Relaxed structures from a DFT study of P substituting for Si at the coincidence interface of tetragonal WSi2(110) with N-terminated TiN(111)

They can include metastable forms and reference structures, such as a clean host or a free molecule. Learned potentials proposed many of the starting structures, and made any amorphous part.

A periodic cell (N36PSi51Ti27W26), relaxed in r2SCAN with the first 30 atoms held:
141
Lattice="9.0291 0 0 4.4596 7.8509 0 0.211 0.8546 23.8092" pbc="T T T"
Ti 1.488 0.871 19.346
Ti 7.527 0.857 19.289
Ti 6.018 3.502 19.304
Ti 9.008 3.496 19.255
Ti 4.458 6.132 19.273
Ti 7.488 6.1 19.286
Ti 10.525 6.139 19.298
Ti 4.536 0.872 19.383
Ti 3.003 3.52 19.427
N 1.38 2.684 20.333
N 7.472 7.735 20.333
N 4.603 2.68 20.39
N 3.004 5.223 20.354
N 8.992 5.24 20.44
N 4.514 7.879 20.362
N 10.48 7.886 20.368
N 7.53 2.649 20.507
N 6.009 5.255 20.503
W 7.517 4.397 21.996
Si 5.136 3.008 22.128
Si 9.947 2.996 22.067
Si 9.708 5.662 22.109
Si 7.502 7.181 22.072
Si 7.518 1.8 22.158
Si 5.261 5.669 22.156
W 2.986 4.462 22.406
W 5.163 8.274 22.364
W 9.798 8.267 22.392
Si 12.005 7.001 22.517
Si 2.984 1.752 22.559
Si 8.378 4.164 0.61
W 8.416 1.569 0.736
Si 6.182 2.885 0.675
Si 10.658 2.893 0.747
W 6.14 5.478 0.736
Si 8.401 6.774 0.744
Si 1.645 0.245 0.819
Si 6.171 0.267 0.753
W 3.926 1.572 0.807
Si 3.9 4.171 0.759
W 10.64 5.483 0.813
Si 3.887 6.806 0.792
Si 2.8 0.92 3.032
Si 7.312 0.924 3
Si 5.033 2.22 3.036
Si 9.529 2.218 3.01
W 2.765 3.521 3.036
W 7.28 3.528 3.012
Si 5.029 4.84 2.997
Si 9.527 4.834 3.023
Si 7.252 6.129 3.003
Si 11.754 6.131 3.028
W 4.993 7.45 3.037
W 9.507 7.458 3.036
Si 1.65 0.256 5.295
Si 6.163 0.252 5.285
W 3.905 1.573 5.304
W 8.418 1.57 5.288
Si 1.644 2.878 5.301
Si 6.166 2.882 5.286
Si 3.871 4.174 5.291
Si 8.393 4.175 5.296
W 6.136 5.488 5.282
W 10.649 5.483 5.301
Si 3.869 6.801 5.298
Si 8.396 6.805 5.277
Si 5.001 4.837 7.535
Si 7.27 6.163 7.508
W 9.504 7.443 7.546
W 4.973 7.473 7.535
Si 2.782 0.911 7.592
Si 7.29 0.911 7.556
Si 5.024 2.214 7.585
Si 9.542 2.223 7.582
W 2.745 3.527 7.598
W 7.288 3.518 7.57
Si 9.529 4.835 7.625
Si 11.753 6.132 7.595
W 6.093 5.518 9.636
W 3.939 1.525 9.836
W 8.418 1.527 9.794
Si 6.165 2.859 9.842
Si 3.901 4.187 9.829
Si 3.881 6.826 9.82
Si 8.342 6.811 9.828
Si 6.098 8.055 9.847
Si 10.631 8.098 9.789
Si 1.696 2.751 9.946
Si 8.265 4.275 9.889
W 10.614 5.514 9.943
Si 5.314 4.938 11.786
W 9.366 3.493 11.97
W 3.045 3.599 12.112
Si 4.324 0.868 12.241
Si 8.206 1.173 12.153
P 10.422 6.106 12.253
N 10.255 7.714 12.927
N 9.174 5.275 13.121
N 11.773 5.461 13.147
N 4.503 2.416 13.228
N 7.655 2.545 13.19
N 1.566 2.581 13.322
N 5.997 5.235 13.315
N 7.577 7.925 13.293
N 4.385 7.959 13.297
Ti 7.545 4.322 14.239
Ti 6.031 7.069 14.253
Ti 6.041 1.816 14.438
Ti 4.482 4.313 14.386
Ti 2.958 1.782 14.461
Ti 9.145 1.799 14.529
Ti 10.574 4.35 14.5
Ti 8.937 6.979 14.515
Ti 12.077 6.991 14.475
N 4.548 0.878 15.644
N 7.524 0.893 15.621
N 6.029 3.496 15.562
N 9.003 3.54 15.634
N 4.481 6.121 15.567
N 7.476 6.103 15.571
N 1.546 0.843 15.658
N 3.047 3.509 15.677
N 10.514 6.136 15.659
Ti 7.523 2.621 16.833
Ti 8.988 5.243 16.817
Ti 6.018 5.258 16.764
Ti 1.543 2.635 16.873
Ti 4.51 2.613 16.864
Ti 2.975 5.247 16.866
Ti 4.46 7.869 16.855
Ti 7.49 7.864 16.853
Ti 10.52 7.858 16.882
N 7.489 4.376 18.047
N 5.992 6.971 18.038
N 3.026 1.758 18.105
N 6.03 1.765 18.069
N 9.03 1.763 18.059
N 4.512 4.37 18.058
N 10.518 4.377 18.067
N 8.989 6.981 18.058
N 12.01 6.987 18.099

A periodic cell (N36PSi51Ti27W26), relaxed in r2SCAN with the first 30 atoms held:
141
Lattice="9.0291 0 0 4.4596 7.8509 0 0.211 0.8546 23.8092" pbc="T T T"
Ti 1.488 0.871 19.346
Ti 7.527 0.857 19.289
Ti 6.018 3.502 19.304
Ti 9.008 3.496 19.255
Ti 4.458 6.132 19.273
Ti 7.488 6.1 19.286
Ti 10.525 6.139 19.298
Ti 4.536 0.872 19.383
Ti 3.003 3.52 19.427
N 1.38 2.684 20.333
N 7.472 7.735 20.333
N 4.603 2.68 20.39
N 3.004 5.223 20.354
N 8.992 5.24 20.44
N 4.514 7.879 20.362
N 10.48 7.886 20.368
N 7.53 2.649 20.507
N 6.009 5.255 20.503
W 7.517 4.397 21.996
Si 5.136 3.008 22.128
Si 9.947 2.996 22.067
Si 9.708 5.662 22.109
Si 7.502 7.181 22.072
Si 7.518 1.8 22.158
Si 5.261 5.669 22.156
W 2.986 4.462 22.406
W 5.163 8.274 22.364
W 9.798 8.267 22.392
Si 12.005 7.001 22.517
Si 2.984 1.752 22.559
Si 8.375 4.178 0.614
W 8.412 1.584 0.737
Si 6.178 2.9 0.681
W 6.137 5.494 0.739
Si 8.398 6.788 0.748
Si 1.642 0.261 0.823
Si 6.169 0.282 0.755
W 3.923 1.587 0.809
Si 10.655 2.908 0.751
Si 3.897 4.185 0.761
W 10.637 5.497 0.816
Si 3.883 6.821 0.795
Si 2.796 0.948 3.04
Si 7.307 0.951 3.006
Si 5.029 2.248 3.044
Si 9.524 2.245 3.015
W 2.76 3.548 3.039
W 7.274 3.554 3.018
Si 5.024 4.866 3.004
Si 9.52 4.86 3.031
Si 7.248 6.157 3.01
Si 11.75 6.158 3.032
W 4.988 7.478 3.042
W 9.502 7.484 3.039
Si 1.647 0.297 5.3
Si 6.157 0.293 5.295
W 3.902 1.613 5.309
W 8.408 1.611 5.296
Si 1.637 2.916 5.305
Si 6.158 2.921 5.296
Si 3.868 4.213 5.305
Si 8.382 4.212 5.314
W 6.13 5.526 5.287
W 10.642 5.522 5.299
Si 3.863 6.84 5.303
Si 8.389 6.844 5.287
Si 7.262 6.216 7.519
W 4.971 7.526 7.53
W 9.5 7.494 7.547
Si 2.775 0.957 7.608
Si 7.276 0.968 7.572
Si 5.017 2.266 7.627
Si 9.531 2.27 7.589
W 2.742 3.57 7.594
W 7.273 3.572 7.593
Si 5.006 4.887 7.55
Si 9.519 4.881 7.616
Si 11.751 6.187 7.587
W 6.073 5.593 9.667
W 3.919 1.559 9.849
W 8.403 1.593 9.811
Si 3.878 4.269 9.795
Si 8.295 4.333 9.848
Si 3.879 6.88 9.812
Si 8.346 6.856 9.842
Si 10.623 8.121 9.806
Si 1.686 2.801 9.938
W 10.616 5.546 9.877
Si 6.08 8.096 9.877
Si 6.144 2.893 10.081
P 5.499 4.549 11.712
W 9.362 3.529 11.984
W 3.06 3.591 12.106
Si 8.184 1.171 12.159
Si 4.342 0.879 12.259
Si 10.468 6.117 12.251
N 10.283 7.786 12.978
N 7.669 2.536 13.2
N 5.997 5.139 13.228
N 9.149 5.25 13.179
N 11.894 5.374 13.198
N 4.466 2.409 13.27
N 1.572 2.587 13.29
N 7.578 7.907 13.281
N 4.387 7.953 13.286
Ti 7.558 4.316 14.238
Ti 6.03 7.03 14.2
Ti 6.035 1.784 14.446
Ti 4.452 4.322 14.377
Ti 12.079 6.944 14.434
Ti 2.95 1.753 14.473
Ti 9.14 1.78 14.533
Ti 10.565 4.337 14.512
Ti 8.949 6.934 14.478
N 1.54 0.819 15.648
N 4.54 0.858 15.644
N 7.527 0.871 15.617
N 6.026 3.483 15.573
N 9.005 3.519 15.645
N 4.493 6.113 15.56
N 7.47 6.087 15.552
N 3.042 3.493 15.676
N 10.519 6.126 15.658
Ti 7.525 2.616 16.838
Ti 6.02 5.232 16.753
Ti 8.986 5.233 16.814
Ti 7.484 7.851 16.846
Ti 1.541 2.618 16.876
Ti 4.509 2.607 16.868
Ti 2.975 5.238 16.863
Ti 4.466 7.867 16.851
Ti 10.518 7.851 16.873
N 7.486 4.374 18.047
N 5.989 6.96 18.032
N 3.025 1.748 18.105
N 6.03 1.758 18.067
N 9.032 1.753 18.06
N 4.512 4.365 18.056
N 10.52 4.37 18.065
N 8.991 6.975 18.055
N 12.009 6.981 18.095

A slab (N36PSi51Ti27W26), relaxed in r2SCAN with the first 30 atoms held:
141
Lattice="9.0291 0 0 4.4596 7.8509 0 0 0 35.81" pbc="T T F"
Ti 9.008 3.496 12.332
Ti 1.488 0.871 12.423
Ti 7.527 0.857 12.367
Ti 6.018 3.502 12.382
Ti 4.458 6.132 12.35
Ti 7.488 6.1 12.364
Ti 10.525 6.139 12.375
Ti 4.536 0.872 12.461
Ti 3.003 3.52 12.505
N 0.054 0.028 13.44
N 6.02 0.035 13.446
N 10.409 2.684 13.41
N 3.004 5.223 13.431
N 7.472 7.735 13.411
N 4.603 2.68 13.467
N 8.992 5.24 13.517
N 7.53 2.649 13.585
N 6.009 5.255 13.58
Si 9.947 2.996 15.145
W 7.517 4.397 15.073
Si 7.518 1.8 15.235
Si 5.136 3.008 15.206
Si 5.261 5.669 15.233
Si 9.708 5.662 15.187
Si 7.502 7.181 15.15
W 0.703 0.423 15.442
W 5.338 0.416 15.47
W 2.986 4.462 15.484
Si 2.984 1.752 15.637
Si 12.005 7.001 15.594
N 0.004 0.006 6.504
N 3.015 0.007 6.503
N 6.024 0.007 6.506
N 1.492 2.623 6.503
N 4.501 2.624 6.509
N 7.509 2.622 6.502
N 2.978 5.239 6.507
N 5.985 5.239 6.502
N 8.997 5.24 6.499
Ti 6.004 1.746 7.249
Ti 9.016 1.747 7.241
Ti 4.481 4.364 7.25
Ti 7.492 4.364 7.228
Ti 10.502 4.364 7.243
Ti 5.968 6.983 7.241
Ti 8.979 6.983 7.241
Ti 11.988 6.981 7.25
Ti 2.996 1.747 7.251
N 1.523 0.889 8.785
N 4.514 0.888 8.792
N 7.529 0.887 8.778
N 2.999 3.492 8.793
N 6.004 3.5 8.792
N 9.022 3.5 8.787
N 4.487 6.113 8.779
N 7.495 6.121 8.787
N 10.5 6.115 8.782
Ti 0.012 0.014 9.908
Ti 3.028 0.015 9.899
Ti 6.038 0.016 9.918
Ti 1.509 2.629 9.9
Ti 4.508 2.627 9.926
Ti 7.519 2.622 9.881
Ti 2.988 5.245 9.919
Ti 5.99 5.25 9.88
Ti 9.018 5.254 9.875
N 6.025 1.76 11.137
N 9.027 1.759 11.118
N 4.503 4.373 11.137
N 7.501 4.371 11.124
N 10.514 4.376 11.126
N 5.984 6.986 11.118
N 8.995 6.986 11.127
N 3.016 1.759 11.155
N 12.002 6.991 11.154
Si 8.594 5.018 17.495
Si 6.386 1.121 17.64
W 8.63 2.422 17.618
Si 6.396 3.74 17.561
Si 10.871 3.748 17.636
Si 4.115 5.025 17.645
W 6.354 6.332 17.619
Si 8.615 7.627 17.631
Si 1.86 1.099 17.708
W 4.141 2.426 17.691
W 10.855 6.337 17.7
Si 13.128 7.658 17.679
W 0.749 0.454 19.923
W 5.263 0.46 19.924
Si 3.015 1.772 19.915
Si 7.529 1.777 19.885
Si 5.253 3.075 19.918
Si 9.746 3.071 19.897
W 2.983 4.374 19.92
W 7.499 4.381 19.897
Si 5.247 5.694 19.886
Si 9.743 5.687 19.908
Si 7.47 6.984 19.891
Si 11.972 6.984 19.915
Si 1.868 1.107 22.175
Si 6.388 1.106 22.172
W 4.127 2.428 22.183
W 8.637 2.421 22.18
Si 6.39 3.737 22.166
Si 10.892 3.73 22.181
Si 4.096 5.03 22.172
Si 8.613 5.031 22.182
W 6.355 6.342 22.17
W 10.871 6.335 22.187
Si 8.613 7.656 22.171
Si 13.117 7.653 22.185
W 5.275 0.443 24.42
W 0.743 0.456 24.425
Si 2.997 1.749 24.437
Si 5.242 3.06 24.438
Si 5.238 5.695 24.434
Si 7.484 7.008 24.423
Si 7.515 1.765 24.477
Si 9.746 3.07 24.458
W 2.965 4.385 24.473
W 7.508 4.386 24.456
Si 9.763 5.695 24.503
Si 11.983 7.002 24.478
W 4.16 2.4 26.626
W 6.316 6.383 26.598
Si 1.848 1.052 26.747
W 8.639 2.437 26.686
Si 10.955 3.519 26.733
Si 6.365 3.688 26.689
Si 4.123 5.078 26.677
Si 8.531 5.22 26.706
Si 8.61 7.723 26.716
Si 6.38 1.048 26.773
W 10.854 6.343 26.799
Si 13.139 7.727 26.764
W 9.678 4.391 28.641
Si 5.681 5.165 28.676
W 3.239 4.194 28.766
Si 7.49 3.142 28.867
Si 5.216 2.693 29.027
P 11.119 6.237 29.287

A slab (N36PSi51Ti27W26), relaxed in r2SCAN with the first 30 atoms held:
141
Lattice="9.0291 0 0 4.4596 7.8509 0 0 0 35.81" pbc="T T F"
Ti 9.008 3.496 12.332
Ti 1.488 0.871 12.423
Ti 7.527 0.857 12.367
Ti 6.018 3.502 12.382
Ti 4.458 6.132 12.35
Ti 7.488 6.1 12.364
Ti 10.525 6.139 12.375
Ti 4.536 0.872 12.461
Ti 3.003 3.52 12.505
N 0.054 0.028 13.44
N 6.02 0.035 13.446
N 10.409 2.684 13.41
N 3.004 5.223 13.431
N 7.472 7.735 13.411
N 4.603 2.68 13.467
N 8.992 5.24 13.517
N 7.53 2.649 13.585
N 6.009 5.255 13.58
Si 9.947 2.996 15.145
W 7.517 4.397 15.073
Si 7.518 1.8 15.235
Si 5.136 3.008 15.206
Si 5.261 5.669 15.233
Si 9.708 5.662 15.187
Si 7.502 7.181 15.15
W 0.703 0.423 15.442
W 5.338 0.416 15.47
W 2.986 4.462 15.484
Si 2.984 1.752 15.637
Si 12.005 7.001 15.594
N 0.004 0.006 6.504
N 3.015 0.007 6.503
N 6.024 0.007 6.506
N 1.492 2.623 6.503
N 4.501 2.624 6.509
N 7.509 2.622 6.502
N 2.978 5.239 6.507
N 5.985 5.24 6.502
N 8.997 5.241 6.499
Ti 6.004 1.746 7.249
Ti 9.017 1.747 7.241
Ti 4.481 4.364 7.25
Ti 7.492 4.364 7.228
Ti 10.502 4.364 7.243
Ti 5.968 6.983 7.241
Ti 8.979 6.983 7.241
Ti 11.988 6.981 7.25
Ti 2.996 1.747 7.25
N 1.523 0.889 8.785
N 4.514 0.888 8.792
N 7.529 0.887 8.778
N 2.999 3.492 8.793
N 6.004 3.5 8.792
N 9.022 3.5 8.787
N 4.487 6.113 8.779
N 7.495 6.121 8.787
N 10.5 6.115 8.782
Ti 0.012 0.014 9.908
Ti 3.028 0.015 9.899
Ti 6.038 0.016 9.918
Ti 1.509 2.629 9.9
Ti 4.508 2.627 9.926
Ti 7.519 2.622 9.881
Ti 2.988 5.245 9.92
Ti 5.99 5.25 9.88
Ti 9.018 5.254 9.875
N 6.025 1.76 11.137
N 9.027 1.759 11.118
N 4.503 4.373 11.138
N 7.501 4.371 11.124
N 10.514 4.376 11.126
N 5.984 6.986 11.118
N 8.995 6.986 11.127
N 3.016 1.759 11.156
N 12.002 6.991 11.154
Si 8.595 5.018 17.495
Si 6.388 1.12 17.639
W 8.632 2.421 17.619
Si 6.397 3.738 17.56
Si 10.873 3.747 17.635
Si 4.117 5.024 17.645
W 6.356 6.332 17.621
Si 8.616 7.626 17.631
Si 1.861 1.098 17.708
W 4.142 2.425 17.691
W 10.857 6.337 17.701
Si 13.13 7.657 17.679
W 0.752 0.453 19.923
W 5.265 0.458 19.924
Si 3.019 1.771 19.917
Si 7.531 1.776 19.885
Si 5.255 3.073 19.918
Si 9.749 3.07 19.895
W 2.986 4.372 19.922
W 7.501 4.379 19.899
Si 5.25 5.692 19.886
Si 9.744 5.685 19.908
Si 7.473 6.981 19.891
Si 11.974 6.982 19.913
Si 1.873 1.105 22.176
Si 6.39 1.103 22.17
W 4.133 2.426 22.189
W 8.641 2.417 22.179
Si 6.393 3.736 22.168
Si 10.896 3.728 22.178
Si 4.101 5.027 22.172
Si 8.614 5.026 22.188
W 6.357 6.34 22.172
W 10.873 6.333 22.187
Si 8.616 7.653 22.167
Si 13.123 7.652 22.18
W 5.274 0.446 24.42
W 0.752 0.453 24.426
Si 3.009 1.753 24.442
Si 5.247 5.689 24.441
Si 7.486 7.007 24.424
Si 7.521 1.767 24.458
Si 5.256 3.062 24.463
Si 9.755 3.068 24.456
W 2.972 4.376 24.468
W 7.514 4.384 24.459
Si 9.762 5.689 24.492
Si 11.989 6.999 24.459
W 6.303 6.378 26.624
Si 6.384 1.038 26.716
Si 1.856 1.064 26.725
W 4.183 2.406 26.665
W 8.649 2.391 26.693
Si 10.948 3.549 26.729
Si 4.095 5.07 26.667
Si 8.544 5.239 26.711
Si 8.612 7.725 26.732
Si 13.127 7.714 26.743
Si 6.385 3.755 26.795
W 10.855 6.357 26.768
W 9.614 4.327 28.628
Si 5.322 5.53 28.724
W 3.242 4.205 28.78
Si 5.348 2.909 28.938
P 7.626 2.909 28.851
Si 11.011 6.295 29.266

A slab (N36PSi51Ti27W26), relaxed in r2SCAN with the first 30 atoms held:
141
Lattice="9.0291 0 0 4.4596 7.8509 0 0 0 35.81" pbc="T T F"
Ti 9.008 3.496 12.332
Ti 1.488 0.871 12.423
Ti 7.527 0.857 12.367
Ti 6.018 3.502 12.382
Ti 4.458 6.132 12.35
Ti 7.488 6.1 12.364
Ti 10.525 6.139 12.375
Ti 4.536 0.872 12.461
Ti 3.003 3.52 12.505
N 0.054 0.028 13.44
N 6.02 0.035 13.446
N 10.409 2.684 13.41
N 3.004 5.223 13.431
N 7.472 7.735 13.411
N 4.603 2.68 13.467
N 8.992 5.24 13.517
N 7.53 2.649 13.585
N 6.009 5.255 13.58
Si 9.947 2.996 15.145
W 7.517 4.397 15.073
Si 7.518 1.8 15.235
Si 5.136 3.008 15.206
Si 5.261 5.669 15.233
Si 9.708 5.662 15.187
Si 7.502 7.181 15.15
W 0.703 0.423 15.442
W 5.338 0.416 15.47
W 2.986 4.462 15.484
Si 2.984 1.752 15.637
Si 12.005 7.001 15.594
N 0.004 0.006 6.504
N 3.015 0.007 6.503
N 6.024 0.007 6.506
N 1.492 2.623 6.503
N 4.501 2.624 6.509
N 7.509 2.622 6.502
N 2.978 5.239 6.507
N 5.985 5.24 6.502
N 8.997 5.24 6.499
Ti 6.004 1.746 7.249
Ti 9.016 1.747 7.241
Ti 4.481 4.364 7.25
Ti 7.492 4.364 7.228
Ti 10.502 4.364 7.243
Ti 5.968 6.983 7.241
Ti 8.979 6.983 7.241
Ti 11.988 6.981 7.25
Ti 2.996 1.747 7.251
N 1.523 0.889 8.785
N 4.514 0.888 8.792
N 7.529 0.887 8.778
N 2.999 3.493 8.793
N 6.004 3.5 8.792
N 9.022 3.5 8.786
N 4.487 6.113 8.779
N 7.495 6.121 8.787
N 10.5 6.115 8.782
Ti 0.012 0.014 9.907
Ti 3.028 0.015 9.899
Ti 6.038 0.016 9.918
Ti 1.509 2.629 9.9
Ti 4.508 2.627 9.926
Ti 7.519 2.622 9.881
Ti 2.988 5.245 9.92
Ti 5.99 5.25 9.879
Ti 9.018 5.254 9.875
N 6.025 1.76 11.137
N 9.027 1.759 11.118
N 4.503 4.373 11.137
N 7.501 4.371 11.123
N 10.514 4.376 11.126
N 5.984 6.986 11.118
N 8.995 6.986 11.127
N 3.016 1.759 11.155
N 12.002 6.991 11.154
Si 8.594 5.018 17.495
Si 6.386 1.121 17.64
W 8.63 2.422 17.617
Si 6.396 3.739 17.561
Si 10.871 3.748 17.636
Si 4.115 5.025 17.646
W 6.354 6.332 17.619
Si 8.615 7.626 17.631
Si 1.86 1.099 17.707
W 4.141 2.425 17.69
W 10.856 6.337 17.7
Si 13.129 7.658 17.679
W 0.75 0.454 19.922
W 5.264 0.459 19.922
Si 3.015 1.772 19.916
Si 7.53 1.778 19.886
Si 5.253 3.074 19.918
Si 9.747 3.071 19.897
W 2.983 4.373 19.92
W 7.499 4.38 19.895
Si 5.247 5.693 19.886
Si 9.743 5.687 19.907
Si 7.47 6.983 19.891
Si 11.973 6.984 19.914
Si 1.868 1.107 22.177
Si 6.388 1.105 22.17
W 4.127 2.429 22.183
W 8.637 2.421 22.181
Si 6.389 3.738 22.167
Si 10.891 3.73 22.185
Si 4.096 5.029 22.174
Si 8.613 5.031 22.181
W 6.354 6.341 22.169
W 10.872 6.333 22.184
Si 8.613 7.655 22.168
Si 13.12 7.654 22.181
W 5.27 0.442 24.409
W 0.744 0.459 24.426
Si 2.999 1.752 24.442
Si 5.245 3.057 24.443
Si 5.238 5.698 24.439
Si 7.482 7.012 24.421
Si 7.515 1.765 24.466
Si 9.751 3.069 24.473
W 2.967 4.378 24.479
W 7.511 4.385 24.455
Si 9.762 5.694 24.5
Si 11.984 7.003 24.462
W 4.199 2.404 26.647
W 6.308 6.383 26.613
Si 6.393 1.042 26.73
Si 1.848 1.065 26.747
W 8.633 2.43 26.701
Si 6.357 3.742 26.676
Si 4.114 5.071 26.679
Si 8.526 5.226 26.718
Si 8.619 7.729 26.73
Si 10.975 3.544 26.773
W 10.858 6.352 26.771
Si 13.133 7.726 26.763
W 9.661 4.413 28.649
Si 7.481 3.196 28.816
W 3.268 4.261 28.814
Si 5.429 5.483 28.761
P 5.222 2.829 28.93
Si 11.115 6.355 29.276

A slab (N36PSi51Ti27W26), relaxed in r2SCAN with the first 30 atoms held:
141
Lattice="9.0291 0 0 4.4596 7.8509 0 0 0 35.81" pbc="T T F"
Ti 9.008 3.496 12.332
Ti 1.488 0.871 12.423
Ti 7.527 0.857 12.367
Ti 6.018 3.502 12.382
Ti 4.458 6.132 12.35
Ti 7.488 6.1 12.364
Ti 10.525 6.139 12.375
Ti 4.536 0.872 12.461
Ti 3.003 3.52 12.505
N 0.054 0.028 13.44
N 6.02 0.035 13.446
N 10.409 2.684 13.41
N 3.004 5.223 13.431
N 7.472 7.735 13.411
N 4.603 2.68 13.467
N 8.992 5.24 13.517
N 7.53 2.649 13.585
N 6.009 5.255 13.58
Si 9.947 2.996 15.145
W 7.517 4.397 15.073
Si 7.518 1.8 15.235
Si 5.136 3.008 15.206
Si 5.261 5.669 15.233
Si 9.708 5.662 15.187
Si 7.502 7.181 15.15
W 0.703 0.423 15.442
W 5.338 0.416 15.47
W 2.986 4.462 15.484
Si 2.984 1.752 15.637
Si 12.005 7.001 15.594
N 0.004 0.006 6.504
N 3.015 0.007 6.503
N 6.024 0.007 6.506
N 1.492 2.623 6.503
N 4.501 2.624 6.509
N 7.509 2.622 6.502
N 2.978 5.239 6.507
N 5.985 5.24 6.502
N 8.997 5.241 6.499
Ti 6.004 1.746 7.249
Ti 9.017 1.747 7.241
Ti 4.481 4.364 7.25
Ti 7.492 4.364 7.228
Ti 10.502 4.364 7.243
Ti 5.968 6.983 7.241
Ti 8.979 6.983 7.241
Ti 11.988 6.981 7.25
Ti 2.996 1.747 7.25
N 1.523 0.889 8.785
N 4.514 0.888 8.792
N 7.529 0.887 8.778
N 2.999 3.492 8.793
N 6.004 3.5 8.792
N 9.022 3.5 8.787
N 4.487 6.113 8.779
N 7.495 6.121 8.787
N 10.5 6.115 8.782
Ti 0.012 0.014 9.908
Ti 3.028 0.015 9.899
Ti 6.038 0.016 9.918
Ti 1.509 2.629 9.9
Ti 4.509 2.627 9.926
Ti 7.519 2.622 9.881
Ti 2.988 5.245 9.92
Ti 5.99 5.25 9.88
Ti 9.018 5.254 9.875
N 6.025 1.76 11.137
N 9.027 1.759 11.118
N 4.503 4.373 11.138
N 7.501 4.371 11.124
N 10.514 4.376 11.126
N 5.984 6.986 11.118
N 8.995 6.986 11.127
N 3.016 1.759 11.155
N 12.002 6.991 11.154
Si 8.593 5.017 17.493
Si 6.386 1.12 17.639
W 8.63 2.421 17.62
Si 6.396 3.739 17.56
Si 10.871 3.748 17.635
Si 4.114 5.024 17.645
W 6.354 6.332 17.622
Si 8.615 7.626 17.631
Si 1.86 1.098 17.707
W 4.14 2.425 17.693
W 10.855 6.337 17.702
Si 13.129 7.658 17.678
W 0.75 0.454 19.926
W 5.263 0.459 19.926
Si 3.016 1.772 19.915
Si 7.529 1.777 19.884
Si 5.252 3.073 19.919
Si 9.746 3.071 19.896
W 2.983 4.372 19.923
W 7.499 4.379 19.901
Si 5.247 5.692 19.884
Si 9.743 5.686 19.907
Si 7.47 6.981 19.89
Si 11.972 6.983 19.911
Si 1.867 1.106 22.174
Si 6.388 1.104 22.171
W 4.129 2.428 22.192
W 8.634 2.421 22.188
Si 6.389 3.736 22.166
Si 10.893 3.729 22.18
Si 4.097 5.029 22.174
Si 8.609 5.027 22.183
W 6.355 6.336 22.176
W 10.873 6.333 22.186
Si 8.614 7.656 22.166
Si 13.12 7.652 22.183
W 5.273 0.44 24.416
W 0.744 0.452 24.431
Si 2.999 1.751 24.439
Si 5.243 5.691 24.444
Si 7.477 7.02 24.406
Si 7.513 1.766 24.477
Si 5.246 3.062 24.453
Si 9.75 3.059 24.455
W 2.963 4.388 24.473
W 7.525 4.392 24.499
Si 9.766 5.701 24.464
Si 11.986 7.006 24.466
W 4.161 2.397 26.628
W 6.338 6.358 26.608
Si 1.844 1.042 26.746
W 8.644 2.428 26.698
Si 10.968 3.512 26.724
Si 4.095 5.084 26.681
P 8.523 5.263 26.701
Si 8.612 7.748 26.712
Si 6.38 1.046 26.774
Si 6.334 3.681 26.757
W 10.824 6.351 26.769
Si 13.135 7.722 26.771
W 9.62 4.415 28.558
Si 5.53 5.267 28.703
W 3.211 4.204 28.771
Si 7.514 3.074 28.893
Si 5.219 2.744 29.032
Si 11.136 6.312 29.289
